| compound | space group | method | shear modulus [GPa] | Young's modulus [GPa] |
|---|---|---|---|---|
| Ti₅HfN₆ | C2/m, #12 | r2SCAN | 189 | 464 |
| Pd₃Hf | Pm3̄m, #221 | r2SCAN | 91 | 237 |
| MgO2 | Pa-3 | r2SCAN+rVV10 | 95 | 234 |
| CuPd₆Fe₂ | Fmmm, #69 | r2SCAN | 56 | 152 |
| InYSe₃ | R3m, #160 | r2SCAN+rVV10 | 19 | 47 |
| Ga₅As₃Te₃ | Pmm2, #25 | r2SCAN+rVV10 | 33 | 82 |
| BiCrO3 | Pnma | r2SCAN+U | 88 | 228 |
| L21 AlHfCo₂ | - | r2SCAN | 109 | 267 |
| ZnCa₂N | Cmcm, #63 | r2SCAN | 19 | 49 |
| SnPd₆Sr₂ | C2/m, #12 | r2SCAN+rVV10 | 34 | 93 |
| Nb₃Hf₂Si₄ | P4₁2₁2, #92 | r2SCAN | 116 | 287 |
| CrK₄O₄ | P1̄, #2 | r2SCAN | 14 | 37 |
| W₁₂NbSc₇O₄₈ | P1, #1 | r2SCAN | 25 | 61 |
| Mg3MoO6 | R3 | r2SCAN+U | 80 | 204 |
| NbIrSi | Pnma | r2SCAN | 134 | 344 |
| Sn3GeTe4 | R3m | r2SCAN+rVV10 | 23 | 57 |
| SnAl₁₁Mg₁₇ | Cm, #8 | r2SCAN | 26 | 67 |
| BiSe2 | C2/m | r2SCAN+rVV10 | 15 | 40 |
| BeZn₃S₄ | I4̄2m, #121 | r2SCAN+rVV10 | 42 | 108 |
| Gd₃B₂O₆F₃ | C2/c, #15 | r2SCAN | 56 | 149 |
| PdCd₁₅O₈Te₈ | C2, #5 | r2SCAN | 15 | 41 |
| Cs3Hg4 | Immm | r2SCAN+rVV10 | 4 | 11 |
| CuPt₃Y₂ | P6₃/mmc, #194 | r2SCAN | 64 | 169 |
| MgCN2 | R-3m | r2SCAN+rVV10 | 27 | 76 |